First-principles data

[PBEsol] Si: the Si(001) surface with 1 C, 2 O and 3 H added, structure cb890e: energy relative to the initial configuration = 0.73 eV